| crystal | method | result |
|---|---|---|
| R-3 MgPdF6(01-12) on R-3c Al2O3(01-12) | r²SCAN+rVV10 with HSE06 band edges | valence band lineup (MgPdF$_{6}$ measured from Al$_{2}$O$_{3}$) -0.868 eV; conduction band lineup (MgPdF$_{6}$ measured from Al$_{2}$O$_{3}$) -4.83 eV |
| triclinic Ca$_{2}$V$_{2}$O$_{7}$ (101) deposited on orthorhombic ZnSiN$_{2}$ (010) | r²SCAN+rVV10 with HSE06 band edges | valence band lineup (Ca$_{2}$V$_{2}$O$_{7}$ measured from ZnSiN$_{2}$) -0.684 eV; conduction band lineup (Ca$_{2}$V$_{2}$O$_{7}$ measured from ZnSiN$_{2}$) -1.05 eV |